DFT results

crystal	symmetry	system	method	lowest zone-centre optic mode frequency (negative when imaginary) [cm⁻¹]
Al2Ga2SnO8	C2/m	-	MACE-MPA-0 (machine-learned potential)	122.1
C₂H₁₂F₆N₆Ti	#12	at a pressure of 4 GPa	HSE06+D3(BJ)	44.39